DFT results

| Compound | System | Method | Remark | Result |
|---|---|---|---|---|
| amorphous GeSe2 | reaction Ge-Se + HF → Ge-F + H-Se of one molecule with one Ge-Se bond, at one 2.41 Å bond picked as typical, with the attacked Ge bonded to 4 Se, and the leaving Se to 2 Ge at an angle of 103° to the bond | transition-state theory on r²SCAN+rVV10 | not checked against measurements; a learned potential made the glass; may be several orders of magnitude too high; rough, as the saddle's unstable mode wasn't resolved; includes a lasting rearrangement of the glass; a higher saddle may lie on the way; no tunnelling or back reaction | log10 of the number of reactions per bond per second at 25 °C when equilibrated with the gas at 1 bar -10.3 |
| the aqueous oxidation of the Si-Si bond of SiH2(SiH3)-SiH3 (a cluster model of silicon) by H2O2 | 6 further explicit waters, etchant at 1 mol/L, multistep oxidation | r²SCAN-D4/SMD//B3LYP-D4 | this method missed its lab check; the change with temperature is unreliable | log10 k (Eyring, per bond, k in s⁻¹, 80 °C, 1 M etchant) -0.3 |
| H diffusion into the Al-terminated θ-CuAl2(001) surface | from the most stable adsorbed state of H to its most stable absorbed state at depth ≤ 2.15 Å, at 1.4 atoms/nm², tunneling ignored | RPBE + harmonic transition-state theory on rescaled rev-vdW-DF2 geometries and vibrations | not checked against measurements | log10 of the rate coefficient in 1/s at 200 °C 3.2; log10 of the rate coefficient in 1/s at 300 °C 4.9; log10 of the rate coefficient in 1/s at 400 °C 6.1 |
| Ag(100) slab, initially bare, with O surface coverage of 9.0 atoms per square nanometre | reaction O(g) → O(surface), cell area 1.33 nm² | RPBE//r²SCAN+rVV10 | r2SCAN+rVV10 missed its lab check; a rebuilt layer, which a real surface needn't reach | mean energy of reaction for building up this coverage from zero -3.07 eV |
| an As dangling bond (backed by one Al, one Ga and one In) with added SH near the interface of Al2O3 on As-terminated In0.5Ga0.5As(001) | 0.8 Å into the In0.5Ga0.5As from interface 2, the lower As-terminated (001) face of In0.5Ga0.5As against Al2O3 | DFT (r2SCAN) | one site in one model; the defect moves or rebonds away from this site; the site was built around H, so may be tight; a lower structure may be missing; the passivant also bonds to other atoms; includes a wider rearrangement of the stack; a nearby site is lower; a lower state of another sort isn't counted; not checked against measurements | binding energy (positive if bound) relative to a free SH radical, Fermi level at the VBM of In0.5Ga0.5As 1.86 eV; E_b (>0 bound, free SH radical reference) at midgap E_F of In0.5Ga0.5As 1.96 eV |
| AlHCp adsorbed on Al-terminated Ni2Al3(10-11) | - | rev-vdW-DF2 | - | ΔΦ upon adsorption (1 adsorbate per 1.21 nm²) -0.03 eV; maximum harmonic vibrational wavenumber of the adsorbate 3080 cm⁻¹ |
| (101) surface of α-cristobalite SiO2 with 4.9 Q³ silanols/nm² | band of the O-H stretch of hydrogen-bonded OH bonded to Si (the highest in wavenumber of 3 such; one mode per cell) at the reacting site after the step O-SiMe3* + Sn(NMe2)4 → O-Sn(NMe2)3* + SiMe3(NMe2) (earlier: SiMe3(NMe2) binds at O-H and loses NMe2 as HNMe2), simulation cell of 1.6 nm² | rev-vdW-DF2 | such values missed their lab check in r2SCAN+rVV10; the product may have lower forms | harmonic wavenumber 3410 cm⁻¹ |
| amorphous phase of In-Ga-Zn-O with 1:2:1 cation stoichiometry | Ga atom (neighbours O at 1.90, 1.92, 1.99 and 2.01 Å; H at 1.63 Å; nearest metal Ga at 2.84 Å; 1.63 Å from the defect) at interstitial H (charge -1; as H on metal; nearest metals Ga at 1.6 Å, Ga at 1.8 Å, Ga at 2.8 Å, In at 3.0 Å and Ga at 3.2 Å) | HSE06 ΔSCF on r²SCAN geometries | not checked against measurements; a learned potential made the glass; usually not the lowest form at this charge; without the cell's charged background, about 0.2 eV higher per unit of positive charge | Ga 2p core-level shift (CLS) from the mean Ga binding energy in the pristine film -0.68 eV |